Simulation summary

| formula | space group | case | theory | electron band mass [m_e] |
|---|---|---|---|---|
| Pb2ZrTiO6 | Imm2 | +1.5% shear strain between [001] and [010] | DFT (r2SCAN) | 1.01 |